A Si atom (bonded to 3 O at 1.63 to 1.64 Å and 1 Si at 2.38 Å; 1.4 Å from the defect's centre; 2.4 Å into the amorphous SiO2 from the interface) at an O vacancy (charge 0; 2.2 Å into the amorphous SiO2 from the interface) in a stack of SiO2 on Si(111) was studied in PBEsol ΔSCF on HSE06 geometries (remark: atoms' shifts narrowly missed their lab check; one small model of the interface; the frozen core made Si's shifts 12% too large in test molecules), where its ΔBE (Si 2p, same atom, with defect minus without) equals -0.68 eV, its Si 2p core-level shift in the initial-state approximation, with respect to the same atom in the absence of the defect equals -0.27 eV and its screening part of the defect-induced Si 2p core-level shift (same atom, with vs. without the defect) equals -0.41 eV.

Within r2SCAN ΔSCF on HSE06 geometries, a Si atom (bonded to 4 C at 1.85 to 1.90 Å; 1.8 Å from the defect's centre; 1.3 Å into the 4H-SiC from the interface at the C face (000-1) of 4H-SiC) at a C dangling bond (backed by three Si) (charge 0; spin moment 1 μB; 0.9 Å into the 4H-SiC from the interface at the C face (000-1) of 4H-SiC) in a stack of SiO2/4H-SiC stack with (0001) and (000-1) interfaces (model 3) (remark: atoms' shifts narrowly missed their lab check; one small model of the interface; the mean of any spin-split line; the frozen core made Si's shifts 12% too large in test molecules) is found to have a ΔBE (Si 2p, same atom, with defect minus without) of -0.08 eV.